DFT results

bare Mo(110), ordered monolayer of the phosphonic acid C11H25O4P (R-PO(OH)2 → RPO3H* + ½ H2, R = 11-hydroxyundecyl), 4.77 molecules per nm², 1 per cell; rev-vdW-DF2 (remark: not checked against measurements); reaction energy per molecule relative to the uncoated surface and gas-phase molecules (negative = favorable): -3.78 eV; monolayer formation energy per unit area from the uncoated surface and the gas (negative if favourable): -18.0 eV/nm²; work function of the bare surface: 4.83 eV
low-cristobalite SiO2(101) with single (non-geminal) silanols at an areal density of 4.9 nm⁻², ordered monolayer of the silanetriol C11H26O3Si (O-H* + R-Si(OH)3 → O-Si(OH)2R* + H2O, R = undecyl), 2.45 molecules/nm², 1 per cell; optB88-vdW on rev-vdW-DF2 geometries (remark: not checked against measurements; the silanes aren't cross-linked); reaction energy per molecule relative to the uncoated surface and gas-phase molecules (negative = favorable): -1.97 eV
unmodified ruthenium (0001), ordered monolayer of the thiol C11H24OS (R-SH → RS* + ½ H2, R = 11-hydroxyundecyl), 5.29 molecules/nm², 1 per cell; optB88-vdW on rev-vdW-DF2 geometries (remark: not checked against measurements); reaction energy per molecule relative to the uncoated surface and gas-phase molecules (negative = favorable): -3.29 eV
bare Ag(111), ordered monolayer of the phosphonic acid C12H27O3P (R-PO(OH)2 → RPO3H* + ½ H2, R = dodecyl), 3.47 molecules per nm², 1 per cell; r²SCAN+rVV10 on rev-vdW-DF2 geometries (remark: not checked against measurements); reaction energy per molecule relative to the uncoated surface and gas-phase molecules (negative = favorable): -2.27 eV; work function of the bare surface: 4.57 eV
Al2O3(0001) (α phase, clean surface), ordered monolayer of the carboxylic acid C19H38O2 (R-COOH → RCOO* + H*, R = octadecyl, H* on a surface anion), 3.41 molecules/nm², 2 per cell; optB88-vdW on rev-vdW-DF2 geometries (remark: not checked against measurements); reaction energy per molecule relative to the uncoated surface and gas-phase molecules (negative = favorable): -4.51 eV
H/Si(100)-(2×1) (1 H on each dimer atom), ordered monolayer of the alkyne C20H38 (Si-H* + R-C≡CH → Si-CH=CHR*, R = octadecyl), 3.38 molecules/nm², 2 per cell; r²SCAN+rVV10 on rev-vdW-DF2 geometries (remark: not checked against measurements); reaction energy per molecule relative to the uncoated surface and gas-phase molecules (negative = favorable): -3.59 eV
bare W(110), ordered monolayer of the phosphonic acid C18H39O3P (R-PO(OH)2 → RPO3* + H2, R = octadecyl), 4.72 molecules per nm², 1 per cell; BEEF-vdW on rev-vdW-DF2 geometries (remark: not checked against measurements); reaction energy per molecule relative to the uncoated surface and gas-phase molecules (negative = favorable): -4.17 eV; work function of the bare surface: 5.07 eV
pristine (001) facet of monoclinic-phase HfO2, ordered monolayer of the thiol C6H6S (R-SH → RS* + H*, R = phenyl, H* on a surface anion), 3.79 molecules/nm², 2 per cell; BEEF-vdW on rev-vdW-DF2 geometries (remark: not checked against measurements); reaction energy per molecule relative to the uncoated surface and gas-phase molecules (negative = favorable): -1.02 eV
uncoated Cu2O(111) substrate, ordered monolayer of the phosphonic acid C4H11O3P (R-PO(OH)2 → RPO3H* + H*, R = butyl, H* on a surface anion), 3.23 molecules/nm², 1 per cell; rev-vdW-DF2 (remark: not checked against measurements; a non-stoichiometric surface may be more stable; includes a rearrangement of the surface); reaction energy per molecule relative to the uncoated surface and gas-phase molecules (negative = favorable): -2.44 eV; monolayer formation energy per unit area from the uncoated surface and the gas (negative if favourable): -7.9 eV/nm²
unmodified gold (111), ordered monolayer of the thiol C11H25NS (R-SH → RS* + ½ H2, R = 11-aminoundecyl), 3.92 molecules/nm², 2 per cell; BEEF-vdW on rev-vdW-DF2 geometries (remark: not checked against measurements; without the metal adatoms that real thiolates bind; without the herringbone reconstruction); reaction energy per molecule relative to the uncoated surface and gas-phase molecules (negative = favorable): -0.82 eV
bare Cu(111), ordered monolayer of the carboxylic acid C13H26O2 (R-COOH → RCOO* + ½ H2, R = dodecyl), 5.21 molecules per nm², 2 per cell; BEEF-vdW on rev-vdW-DF2 geometries (remark: not checked against measurements); reaction energy per molecule relative to the uncoated surface and gas-phase molecules (negative = favorable): -1.10 eV; work function of the bare surface: 4.99 eV
bare Co(0001), ordered monolayer of the phosphonic acid C11H25O4P (R-PO(OH)2 → RPO3H* + ½ H2, R = 11-hydroxyundecyl), 4.76 molecules per nm², 1 per cell; BEEF-vdW on rev-vdW-DF2 geometries (remark: not checked against measurements); reaction energy per molecule relative to the uncoated surface and gas-phase molecules (negative = favorable): -2.03 eV; work function of the bare surface: 5.14 eV
pristine anatase TiO2(101), ordered monolayer of the phosphonic acid C2H7O3P (R-PO(OH)2 → RPO3H* + H*, R = ethyl, H* on a surface anion), 2.58 molecules/nm², 1 per cell; optB88-vdW on rev-vdW-DF2 geometries (remark: not checked against measurements); reaction energy per molecule relative to the uncoated surface and gas-phase molecules (negative = favorable): -2.52 eV
pristine (001) facet of monoclinic-phase WO3, ordered monolayer of the amine C6H7N (R-NH2 → RNH2*, R = phenyl), 3.69 molecules/nm², 2 per cell; optB88-vdW on rev-vdW-DF2 geometries (remark: not checked against measurements); reaction energy per molecule relative to the uncoated surface and gas-phase molecules (negative = favorable): -1.73 eV
β-Si3N4(0001) with 6.0 OH and 6.0 NH per nm², ordered monolayer of the silanetriol C8H20O3Si (O-H* + R-Si(OH)3 → O-Si(OH)2R* + H2O, R = octyl), 4 molecules per nm², 2 per cell; BEEF-vdW on rev-vdW-DF2 geometries (remark: not checked against measurements; the silanes aren't cross-linked); reaction energy per molecule relative to the uncoated surface and gas-phase molecules (negative = favorable): -0.63 eV
uncoated TiN(100) substrate, ordered monolayer of the phosphonic acid C18H39O3P (R-PO(OH)2 → RPO3* + H2, R = octadecyl), 3.2 molecules/nm², 2 per cell; rev-vdW-DF2 (remark: not checked against measurements); reaction energy per molecule relative to the uncoated surface and gas-phase molecules (negative = favorable): -4.42 eV; monolayer formation energy per unit area from the uncoated surface and the gas (negative if favourable): -14.1 eV/nm²; work function of the bare surface: 3.19 eV
4H-SiC(0001), with one OH on each top Si atom, ordered monolayer of the aminosilane C22H49NSi (O-H* + R-SiMe2(NMe2) → O-SiMe2R* + HNMe2, R = octadecyl), 2.44 molecules/nm², 1 per cell; r²SCAN+rVV10 on rev-vdW-DF2 geometries (remark: not checked against measurements; on the hexagonally stacked one of this polytype's two terraces); reaction energy per molecule relative to the uncoated surface and gas-phase molecules (negative = favorable): -1.49 eV
unmodified platinum (111), ordered monolayer of the thiol C11H24S (R-SH → RS* + ½ H2, R = undecyl), 5 molecules/nm², 1 per cell; rev-vdW-DF2 (remark: not checked against measurements); reaction energy per molecule relative to the uncoated surface and gas-phase molecules (negative = favorable): -2.26 eV; monolayer formation energy per unit area from the uncoated surface and the gas (negative if favourable): -11.3 eV/nm²; work function of the bare surface: 5.98 eV
bare wurtzite ZnO(10-10), ordered monolayer of the thiol C18H38S (R-SH → RS* + H*, R = octadecyl, H* on a surface anion), 4.47 molecules/nm², 3 per cell; rev-vdW-DF2 (remark: not checked against measurements); reaction energy per molecule relative to the uncoated surface and gas-phase molecules (negative = favorable): -3.17 eV; monolayer formation energy per unit area from the uncoated surface and the gas (negative if favourable): -14.2 eV/nm²